* Sr<sub>5</sub>V<sub>6</sub>O<sub>18</sub> [C2/m, No. 12]: DFT-r2SCAN (remark: the magnetic order is undecided) maximum on-site magnetic moment 0.59 μ_B, magnetisation μ<sub>0M</sub> 0.00 T, spin polarization ratio at the Fermi energy (absolute value) 0.00 %, energy of the lowest non-ferromagnetic order relative to the ferromagnetic state -3 meV per magnetic atom
* La<sub>3</sub>Ag<sub>3</sub>Al<sub>2</sub> [P2<sub>1</sub>/m, No. 11]: DFT-r2SCAN (remark: the magnetic order is undecided) maximum on-site magnetic moment 0.22 μ_B, spin polarization ratio at the Fermi energy (absolute value) 11 %, energy of the lowest non-ferromagnetic order relative to the ferromagnetic state -1 meV per magnetic atom
* Ni<sub>4</sub>Pd<sub>13</sub>Sn<sub>3</sub> [Pmm2, No. 25]: DFT-r2SCAN (remark: the magnetic order is undecided) maximum on-site magnetic moment 0.90 μ_B, magnetisation μ<sub>0M</sub> 0.15 T, spin polarization ratio at the Fermi energy (absolute value) 38 %, energy of the lowest non-ferromagnetic order relative to the ferromagnetic state 1 meV per magnetic atom
* Li<sub>3</sub>Mg<sub>2</sub>OsO<sub>6</sub> [Fddd, No. 70]: DFT-HSE06 maximum on-site magnetic moment 1.46 μ_B, magnetisation μ<sub>0M</sub> 0.00 T, energy of the lowest non-ferromagnetic order relative to the ferromagnetic state -10 meV per magnetic atom
* ScZr<sub>2</sub>NbFe<sub>8</sub> [P3m1, No. 156]: r2SCAN+rVV10 maximum on-site magnetic moment 2.58 μ_B, magnetisation μ<sub>0M</sub> 0.98 T, spin polarization ratio at the Fermi energy (absolute value) 15 %
* Ga3VO6 [C2/m]: r2SCAN+U (remark: the magnetic order is undecided) maximum on-site magnetic moment 1.61 μ_B, magnetisation μ<sub>0M</sub> 0.23 T
* Fe<sub>3</sub>Rh<sub>5</sub>Si<sub>2</sub> [P4/mbm, No. 127]: DFT-r2SCAN maximum on-site magnetic moment 3.40 μ_B, magnetisation μ<sub>0M</sub> 1.01 T, spin polarization ratio at the Fermi energy (absolute value) 32 %, energy of the lowest non-ferromagnetic order relative to the ferromagnetic state 99 meV per magnetic atom
* ScCr<sub>2</sub>Co [P4mm, No. 99]: DFT-r2SCAN maximum on-site magnetic moment 3.08 μ_B, magnetisation μ<sub>0M</sub> 0.00 T, spin polarization ratio at the Fermi energy (absolute value) 0.00 %
* osmium trioxide [P2<sub>1</sub>/c, No. 14]: r2SCAN+rVV10 maximum on-site magnetic moment 0.73 μ_B, magnetisation μ<sub>0M</sub> 0.00 T, spin polarization ratio at the Fermi energy (absolute value) 0.00 %, energy of the lowest non-ferromagnetic order relative to the ferromagnetic state -81.8 meV per magnetic atom
* SrTi<sub>2</sub>H<sub>6</sub> [R-3m, No. 166]: DFT-r2SCAN maximum on-site magnetic moment 0.76 μ_B, magnetisation μ<sub>0M</sub> 0.02 T, spin polarization ratio at the Fermi energy (absolute value) 29 %
* Sr<sub>5</sub>VSb<sub>4</sub> [P1, No. 1]: DFT-r2SCAN maximum on-site magnetic moment 1.90 μ_B, magnetisation μ<sub>0M</sub> 0.01 T
* CaAgCoF<sub>6</sub> [P2<sub>1</sub>/c, No. 14]: r2SCAN+U (remark: the magnetic order is undecided) maximum on-site magnetic moment 3.10 μ_B, magnetisation μ<sub>0M</sub> 0.00 T, energy of the lowest non-ferromagnetic order relative to the ferromagnetic state 0.0 meV per magnetic atom
* CoNi<sub>3</sub>Pt<sub>2</sub> [P4/mmm, No. 123]: DFT-r2SCAN maximum on-site magnetic moment 2.10 μ_B, magnetisation μ<sub>0M</sub> 0.81 T, spin polarization ratio at the Fermi energy (absolute value) 65 %, energy of the lowest non-ferromagnetic order relative to the ferromagnetic state 19 meV per magnetic atom
* NiIn<sub>2</sub>GeO<sub>6</sub> [P1, No. 1]: r2SCAN+U (remark: the magnetic order is undecided) maximum on-site magnetic moment 1.71 μ_B, magnetisation μ<sub>0M</sub> 0.10 T, energy of the lowest non-ferromagnetic order relative to the ferromagnetic state -2 meV per magnetic atom
* Gd<sub>2</sub>RuO<sub>5</sub> [Pnma, No. 62]: DFT-r2SCAN (remark: the magnetic order is undecided) maximum on-site magnetic moment 6.87 μ_B, magnetisation μ<sub>0M</sub> 0.00 T, energy of the lowest non-ferromagnetic order relative to the ferromagnetic state -7 meV per magnetic atom
* RuSiO<sub>5</sub> [P2, No. 3]: r2SCAN+rVV10 maximum on-site magnetic moment 1.09 μ_B, magnetisation μ<sub>0M</sub> 0.07 T